Calculated properties

compound	space group	theory	magnetic moment [Bohr magnetons per atom]
NaNbBr2Cl6	P-1	optB86b-vdW	0.00
SrHg3	P63/mmc	r²SCAN+rVV10	0.00
Sr₄NiAu	#26	DFT-r2SCAN	0.00
Sc₆Rh₄Sn	#187	DFT-r2SCAN	0.00
Lu₃InGe₄O₁₄	#166	DFT-r2SCAN	0.00
chalcopyrite AgAlS2	I-42d	HSE06+D3	0.00
Rb₂Po₂O₅	#44	DFT-r2SCAN	0.00
Ca₃Au₆Ga₅	#71	DFT-r2SCAN	0.00
LuCu₄Ag	#216	DFT-r2SCAN	0.00
stibioclaudetite (SbAsO₃)	-	HSE06+D3	0.00
Ga3SbSe2Br2	Imm2	DFT-r2SCAN	0.00
KMo6S6	P-6	r²SCAN+rVV10	0.00
Mg₃Pd₂AuH₃	#115	DFT-r2SCAN	0.00
PbGeO3	P4mm	DFT-HSE06	0.00
LiNiF₂	#141	r²SCAN+U	0.00
SrTl₂In₂	#139	DFT-r2SCAN	0.00
IrPt₂B₃	#164	DFT-r2SCAN	0.00
MgZr₃N₄	#221	DFT-r2SCAN	0.00
K₂AgInP₂	#72	r²SCAN+rVV10	0.00
La₃CuCl₃	#221	r²SCAN+rVV10	0.00
Be2ZrF8	I-4	DFT-r2SCAN	0.00
Ba₂Pt₃O₈	#166	DFT-r2SCAN	0.00
BaSnP2Se6	P21	r²SCAN+rVV10	0.00
MgSn₂	#141	DFT-r2SCAN	0.00